Simulation summary

[WC] alpha-TeO2 (101) surface, 4.1 Å thick film (remark: doubtful: it includes the strain energy of another functional's geometry): surface energy σ = 0.50 J m-2